Computed values

r2SCAN predicts that Mn at the Σ9 (221)[1-10] symmetric tilt grain boundary in bcc Mo (substituting on the most open Mo site, one solute atom per 0.89 nm²) (remark: this method missed its lab check) has a segregation energy from a substitutional site in bulk Mo (negative if bound) of -0.34 eV.